First-principles data

formula; space group; system; functional; remark; result
HfGeN₂O; I4mm; -; SevenNet-0 (machine-learned potential); -; lowest optical-branch frequency at the BZ center (negative for an imaginary mode) 152.7 cm⁻¹
BaHfSb₂; R3̄m; -; SevenNet-0 (machine-learned potential); without LO-TO splitting; top zone-centre optical mode 126 cm⁻¹
ordered CsRb₀.₅K₀.₅S; P4̄m2; -; r2SCAN meta-GGA; -; total (electronic + ionic) dielectric constant 7
NaLiAgSb; F-43m; -; B1WC; -; volume per atom 19 Å³ per atom
Nb₃C₂; C2/m; -; PET-MAD-S 1.6 (machine-learned potential); -; volume per atom 13 Å³ per atom
SrAuSn₃; I4mm; -; PET-OMAD-S (machine-learned potential); -; volume per atom 27 Å³ per atom
BeCd₃S₄; I4̄2m; on the lattice of BeCd3Se4; DFT (PBEsol); doubtful; "average high-frequency dielectric constant 6.314; static refractive index n(0) averaged over directions 2.513"
In₂Al₂NAs₃; P3m1; -; r2SCAN meta-GGA; -; lowest optical-branch frequency at the BZ center (negative for an imaginary mode) 45.10 cm⁻¹